YSn3 (Cmcm, no. 63) by r²SCAN => imaginary part of the interband dielectric function at 3 eV 15, imaginary part of the interband dielectric function at 5 eV 6.9
TaMo3B2C2 (Amm2, no. 38) by r²SCAN => imaginary part of the interband dielectric function at 0.5 eV 75, imaginary part of the interband dielectric function at 0.75 eV 39, imaginary part of the interband dielectric function at 1 eV 33, imaginary part of the interband dielectric function at 1.25 eV 28, imaginary part of the interband dielectric function at 1.5 eV 27, imaginary part of the interband dielectric function at 2 eV 31